With r²SCAN, we obtain for Cr3Pd2 [C2/m] an energy above the convex hull of 93 meV per atom, a density of states at the Fermi level of 0.60 per eV per atom and a bare Sommerfeld coefficient of 7.00 mJ/(mol K²).
With r²SCAN, we obtain for amorphous AlO1.29N0.14 on top of GaAs (remark: a learned potential made the glass; this method failed its lab check) a density of the dielectric of 3.122 g/cc and an ε_∞ of the gate dielectric of 2.936.
With r²SCAN with spin–orbit coupling, we obtain for Ba3CeFe2O8 [P-3m1, no. 164] a magnetocrystalline anisotropy energy per unit volume of 0.18 MJ/m³ and a magnetic anisotropy ΔE of 0.14 meV per magnetic atom.
With r²SCAN+rVV10, we obtain for P63/mmc Co(0001) on F-43m BP(111)B (remark: this method failed a lab check: work of separation) a work of separation W_sep of 2.52 J m⁻².
Calculations on GaIrRhZr [I-4m2, no. 119] with r²SCAN yield a V_zz(Ir) of 9.21 ×10²¹ V/m², an EFG asymmetry parameter η at the Ir site of 0.00, an Ir quadrupolar coupling magnitude of 182 MHz and a highest NQR transition frequency for Ir of 90.8 MHz.
Calculations on Sn on the Al site in Al4O7Sn [Pmn21, no. 31] (4b position, fractional coordinates 0.24, 0.67, 0.01, optimal growth conditions for forming the defect) with r²SCAN with HSE06 band edges yield a formation energy (charge +1, Fermi level at VBM) of -0.90 eV.
Calculations on W replacing Nb in Nb2O15P4 [P21, no. 4] (at (0.22, 0.98, 0.9), Wyckoff 2a) with r²SCAN with HSE06 band edges (remark: further charges may be stable) yield a no-phonon line energy for hole trapping by the defect in charge state 0 of 3.66 eV, a relaxation energy E_rel (hole capture, initial charge 0) of 0.96 eV, an average phonon energy for hole capture in charge state 0 of 114 meV, a lower limit of the Huang-Rhys parameter for hole capture at q = 0 of 8.4, a classical activation energy for non-radiative capture of a hole by the defect with charge 0 of 1.91 eV and an E_em (radiative h⁺ capture, initial charge 0) of 2.70 eV.
Calculations on GaInTe glass (atomic ratio Ga:In:Te = 17:6:77) with r²SCAN yield a total dielectric constant (electronic + ionic) of 28.923.
With r²SCAN+rVV10, we obtain for an Ag (111) coating on Sr-terminated SrVO3 (001) a vertical distance across the interface of 3.15 angstrom.
With r²SCAN, we obtain for AuMgZn2 [Pmmn, no. 59] an Au quadrupolar coupling magnitude of 66.9 MHz and a highest NQR transition frequency for Au of 34.3 MHz.
With r²SCAN+rVV10 shifted to the HSE06 gap, we obtain for C12H13N3 [P-1, no. 2] an Abbe value of 11.
Calculations on MnNi2V [P4/mmm, no. 123] with r²SCAN with spin–orbit coupling yield an orbital moment μ_L of Mn for spins parallel to the c axis of 0.015 Bohr magnetons and an orbital magnetic moment of manganese with spins along the a axis of 0.012 Bohr magnetons.
With r²SCAN+rVV10, we obtain for Au2Ba6Ga [Fmmm, no. 69] a formation energy from the elements of -0.5 eV/atom.
With r²SCAN, we obtain for AuSiY [Immm, no. 71] a V_zz(Au) of 42.1 ×10²¹ V/m², an EFG asymmetry parameter η at the Au site of 0.00, an Au quadrupolar coupling magnitude of 557 MHz and a highest NQR transition frequency for Au of 278 MHz.
With r²SCAN with spin–orbit coupling, we obtain for MnSbSn [Fmmm, no. 69] an orbital moment μ_L of Mn for spins parallel to the c axis of 0.042 Bohr magnetons and a Mn orbital magnetic moment (spin quantization axis along b) of 0.029 Bohr magnetons.
With r²SCAN, we obtain for In5IrPr [P4/mmm, no. 123] a V_zz(Ir) of 2.50 ×10²¹ V/m², an EFG asymmetry parameter η at the Ir site of 0.00, an Ir quadrupolar coupling magnitude of 49.2 MHz and a highest NQR transition frequency for Ir of 24.6 MHz.
With r²SCAN with spin–orbit coupling, we obtain for Mn14FeCo [P4/mmm] a magnetocrystalline anisotropy energy per unit volume of -0.85 MJ/m³ and a magnetic anisotropy ΔE of -0.073 meV per magnetic atom.
With r²SCAN with HSE06 band edges, we obtain for an O vacancy defect in CaNb2O4 [Pbcm, no. 57] (4d site at (0.49, 0.64, 0.25)) a trap depth E_c − E_t (0/-1) of 0.55 eV and a trap depth E_c − E_t (-1/-2) of 0.00 eV.
Calculations on FeRh3Sc4 [I4/mmm, no. 139] with r²SCAN yield a net magnetization of 0.0 Bohr magnetons per atom.
Calculations on SrCaMn2O6 [I-42m] with r²SCAN with spin–orbit coupling yield a magnetocrystalline anisotropy energy per unit volume of 0.0090 MJ/m³ and a magnetic anisotropy ΔE of 0.0030 meV per magnetic atom.
Calculations on BCsFeHO9P2 [P21/c, no. 14] with r²SCAN with spin–orbit coupling yield a m_orb(Fe) for M ∥ [1 0 −0.60] of 0.013 Bohr magnetons and a Fe orbital magnetic moment (spin quantization axis along b) of 0.013 Bohr magnetons.
Calculations on HO6OsPb2 [Cm, no. 8] with r²SCAN shifted to the HSE06 gap yield an index of refraction at 589 nm of 2.08.
With r²SCAN with spin–orbit coupling, we obtain for holes in NiSe7Ta2 [C2/m, no. 12] (remark: The undoped crystal's own electrons and holes change the coefficient by 10 μV/K or more up to 10²⁰ per cm³ at 300 K, up to 10²¹ at 600 K and up to 10²¹ at 900 K, and the second set's often at heavier doping and lower temperature too. Those values, of which some even have their sign reversed, hang on the overlap, and on giving electrons and holes the same relaxation time. r2SCAN can close a real gap. HSE06 gives these bands no gap) a Seebeck coefficient at room temperature and a carrier concentration of 1e+20 cm⁻³ of -4 μV K⁻¹ and a Seebeck coefficient at room temperature and a carrier concentration of 1e+21 cm⁻³ of 24 μV K⁻¹.
Calculations on potassium hexafluoroaurate [R-3m, no. 166] with r²SCAN yield a V_zz(Au) of 0.59 ×10²¹ V/m² and an EFG asymmetry parameter η at the Au site of 0.00.
With r²SCAN, we obtain for BiCsF6Na [P-31c, no. 163] an electron band mass of 18.00 m₀.
With r²SCAN, we obtain for Mo3Ta/amorphous SiO2 (remark: a learned potential made the glass) an unrelaxed work of separation of 1.772 J m⁻².
With r²SCAN, we obtain for PdPt2B [Pnma] a V_zz(Pt) of 5.91 ×10²¹ V/m² and an EFG asymmetry parameter η at the Pt site of 0.31.
Calculations on Co3FeN4 [I-42m, no. 121] with r²SCAN yield a paramagnetic Curie temperature θ_p of 154 K.
With r²SCAN with spin–orbit coupling, we obtain for Co5Ti [Cmmm, no. 65] a Ti orbital magnetic moment (spin quantization axis along b) of -0.016 Bohr magnetons and an orbital magnetic moment of titanium with spins along the a axis of -0.018 Bohr magnetons.
Calculations on electrons in Cu2BeSiS4 [I-42m] with HSE06 with spin–orbit coupling yield a Seebeck coefficient at 600 K and a carrier concentration of 1e+18 cm⁻³ of -677 μV K⁻¹, a Seebeck coefficient at 600 K and a carrier concentration of 1e+19 cm⁻³ of -480 μV K⁻¹, a Seebeck coefficient at 600 K and a carrier concentration of 1e+20 cm⁻³ of -291 μV K⁻¹ and a Seebeck coefficient at 600 K and a carrier concentration of 1e+21 cm⁻³ of -144 μV K⁻¹.
With r²SCAN, we obtain for O4SbSn [Cmmm, no. 65] (T = 600 K) a lattice contribution to the thermal conductivity of 3.9 W/m-K, a lattice contribution to thermal conductivity in the isotopically pure limit of 3.9 W/m-K, a polycrystalline lattice thermal conductivity (100 nm grain size) of 3.3 W/m-K, a lattice component of thermal diffusivity of 1.3 mm²/s, a heat-capacity-weighted anharmonic phonon linewidth as a percentage of frequency of 6.2 and a third-order force as a percentage of the second-order force for classical thermal displacements of 20.
Calculations on Tl2PaSnSe4 [P2/m] with r²SCAN+rVV10 yield a net magnetization of 0.0 Bohr magnetons per atom.